Computed values

Compound  Case  Theory  Remark  ¹¹⁵In quadrupolar coupling constant C_Q [MHz]  Asymmetry parameter of the nuclear quadrupole interaction
underdense amorphous InGaZnO$_4$ of density 5.24 g/cm³  In atom (neighbours O at 2.04, 2.13, 2.14, 2.18 and 2.30 Å; nearest metal Zn at 3.14 Å; 3.21 Å from the defect) at interstitial H (charge +1; as a hydroxyl; nearest metals Zn at 2.5 Å, Zn at 2.6 Å, Zn at 2.6 Å, In at 2.7 Å and In at 3.2 Å)  HSE06 on r2SCAN geometries  such values missed their lab check, which had only other elements; a learned potential made the glass; includes a lasting rearrangement of the glass  157  0.79